We ran r2SCAN on Pd5Hg2Pb (space group P4/mmm) and found that its root-mean-square band velocity at EF is 4.30 10⁵ m/s and its ratio of the second-smallest to the smallest plasma frequency is 1.3.
When Cu1 Pb1 S3 Sc1 (space group #11) is calculated with r2SCAN (remark: without LO-TO splitting), the highest optical phonon frequency at Γ is 311 cm^-1.
We ran r2SCAN on I7 Li1 Zn1 (space group #1) and found that its computed energy gap is 1.40 eV.
When H1 Na1 Pb1 Sn1 (space group #156) is calculated with r2SCAN, the formation energy is -0.05 eV/atom.
When B2 F7 Rb1 (space group #3) is calculated with r²SCAN+rVV10, the mean atomic volume is 15.4 Å³ per atom.
When Cs2Pb3 (space group R-3) is calculated with r²SCAN+rVV10, the mass density is 6.08 g/cm³, the cohesive energy is 2.45 eV/atom and the D(EF) is 0.433 per eV per atom.
We ran r²SCAN+rVV10 with independent particles and HSE06's gap on Ag1 As2 Ga3 Se2 (space group #115) and found that its electronic contribution to the relative permittivity at the independent-particle level is 8.94, its polarization-dependent absorption edge shift is 0.53 eV, its theoretical maximum solar cell efficiency for a film 500 nm thick is 28.8 % and its absorption coefficient at 589 nm is 8.60 per μm.
We ran LDA on Nb1 S1 Sb1 Se1 (space group #156) and found that its net magnetization is 0.00 μB/atom.
When Hf1 Se2 (space group #166) is calculated with r²SCAN+D4, averaged at 300 K, the ⟨mh*⟩ is 0.37 m₀.
We ran r2SCAN on Ac2 O9 Zr3 (space group #13) and found that its electronic dielectric constant is 4.34, its frequency of the softest optical mode at the Brillouin-zone center is 23 cm^-1, its highest zone-centre vibrational frequency including the LO shift is 814 cm^-1 and its mean infrared-active phonon frequency is 31 cm^-1.
When Li1 O2 Rb1 Sn1 (space group #12) is calculated with r2SCAN, the electronic dielectric constant is 3.64, the frequency of the softest optical mode at the Brillouin-zone center is 41 cm^-1, the highest zone-centre vibrational frequency including the LO shift is 706 cm^-1 and the in-plane birefringence is 0.228.
When Ba1 Bi1 Tl6 (space group #225) is calculated with r²SCAN+rVV10, from the optical spectrum, the free-carrier plasma frequency ωp is 4.63 eV.
When CaSiH (space group R-3m) is calculated with PBEsol, the minimum eigenvalue of the electron-phonon resistivity tensor ρe-ph at 300 K is 31.74 μΩ cm, the ratio of the resistivity along the least conductive direction to that along the most conductive is 7.61, the ρph(77 K) from Ziman's resistivity formula is 5.01 μΩ cm, the phonon-limited TCR at 300 K is 0.43 % per K, the Drude transport lifetime τtr at T = 300 K is 15.7 fs and the ħω_p (PBEsol) is 2.64 eV.
When Li5H (space group I4/mmm) is calculated with r2SCAN, the mean atomic volume is 16.1 Å³ per atom.
We ran DD-r²SCANH with spin-orbit coupling on Ga2 Mg1 O8 Si2 (space group #64) and found that its computed energy gap is 7.03 eV.
When BaInGa3 (space group I-4m2) is calculated with r2SCAN, the mean atomic volume is 24.2 Å³ per atom.
When spinel ZnGa2O4 (space group #227) is calculated with r2SCAN, the ⟨ħω_LO⟩ is 78 meV.
We ran r2SCAN on As4 Pt2 Sr1 Y3 (space group #160) and found that its mean atomic volume is 23.4 Å³ per atom.
When K1 Li1 Te1 (space group #194) is calculated with r²SCAN+rVV10, the net magnetization is 0.00 μB/atom.
We ran r²SCAN+rVV10 on La1 Pt1 Sb1 (space group #194) and found that its mass density is 10.02 g/cm³, its signed distance to the hull of all other phases (positive above) is -90 meV/atom, its cohesive energy is 5.70 eV/atom and its D(EF) is 0.258 per eV per atom.
We ran rev-vdW-DF2 on C2 Ga1 Li1 N4 (space group #21) and found that its formation energy is -0.30 eV/atom.
We ran r²SCAN+D4 on Cl4 I1 Li1 (space group #85) and found that its minimum optical vibrational frequency is 33 cm^-1, its highest zone-centre vibrational frequency including the LO shift is 399 cm^-1, its combined spectral width of the hyperbolic regions is 131 cm^-1 and its lowest IR-active phonon frequency is 33 cm^-1.
In the lab, SiSe2 (phase not stated) shows a band gap of 2.4 eV. We ran HSE06 on orthorhombic SiSe2 and found that its computed energy gap is 2.69 eV.
When La1 Mg1 Si2 (space group #141) is calculated with r2SCAN, the net magnetization is 0.00 μB/atom.
When RbHS (space group P21/m) is calculated with HSE06, the computed energy gap is 4.19 eV.
We ran PBEsol on BaGe3 (space group P63/mmc) (wavelength: 633, thickness: 10) and found that its CIELAB chroma is 2, its solar absorptance αs (flat surface) is 42 %, its T_vis (daylight, 10 nm thick film) is 26 %, its hyperbolic window width ΔE is 1.00 eV, its reflectance contrast between polarisations at 633 nm is 34 points and its mean absorption cross section per unit volume of a small sphere in water at wavelengths from 400 to 700 nm is 10.0 μm² per μm³.
We ran Boltzmann equation in PET-MAD, on a structure that the potential relaxed and DFT didn't on Ba3 N2 O3 W1 (space group #108) (temperature: 300) and found that its mean LTC at 300 K (phonon Boltzmann equation, machine-learned force field) is 1.06 W/mK, its lattice thermal conductivity (LTC) along the highest-LTC direction, MLFF-based BTE, 300 K is 1.06 W/mK, its lattice contribution to the thermal conductivity at 300 K, minimized over direction (Boltzmann equation, ML interatomic potential) is 1.06 W/mK, its ratio of largest to smallest principal lattice thermal conductivity at 300 K from the phonon Boltzmann equation with a machine-learnt potential is 1.00, its average lattice thermal conductivity without isotope scattering at 300 K from the Boltzmann transport equation with a machine-learned interatomic potential is 1.06 W/mK and its average phonon linewidth-to-frequency ratio at 300 K from the Boltzmann transport equation with a machine-learned interatomic potential is 6.6 %.
We ran r²SCAN+rVV10 on Sb2 Zn1 (space group #20) and found that its net magnetization is 0.00 μB/atom.
When As1 In2 Y5 (space group #63) is calculated with r2SCAN, the mass density is 5.62 g/cm³, the signed distance to the hull of all other phases (positive above) is 33 meV/atom, the cohesive energy is 4.33 eV/atom and the D(EF) is 0.54 per eV per atom.
When O6 Pb2 Sb1 Y1 (space group #225) is calculated with r2SCAN, the mass density is 8.28 g/cm³, the signed distance to the hull of all other phases (positive above) is 66 meV/atom and the cohesive energy is 4.95 eV/atom.
We ran r2SCAN on Al1 O8 Tl1 V2 (space group #12) and found that its net magnetization is 0.00 μB/atom.
We ran optB86b-vdW on Cl3 Ga1 Ge1 (space group #148) and found that its formation energy is -0.92 eV/atom.